C [Fd-3m], Mg on C's site next to O on C's site, charge +1, spin 3/2, about Cs symmetry, nucleus: C with 4 C at 1.52 to 1.55 Å, 5.38 Å from the atom with the most spin, mean of 2 alike / PBEsol on HSE06 geometries (remark: the ground state is unsure) / carbon-13 contact hyperfine coupling: 8.09 MHz / dipolar part of the ¹³C hyperfine interaction, (A∥ − A_iso)/2: 1.69 MHz / local spin population from Voronoi analysis: 0.037 electrons
4H-silicon carbide, Si-site B adjacent to C-site S (BSi–SC), 4H polytype, charge 0, spin 1/2, on the hexagonal site of C and the hexagonal site of Si, about Cs symmetry, nucleus: C with 4 Si at 1.89 Å, 3.57 Å from the atom with the most spin, mean of 2 alike / DD-PBE0 on HSE06 geometries (remark: the cell is far too small for this state; sensitive to the k-mesh) / carbon-13 contact hyperfine coupling: 32.0 MHz / dipolar part of the ¹³C hyperfine interaction, (A∥ − A_iso)/2: -0.19 MHz / local spin population from Voronoi analysis: 0.006 electrons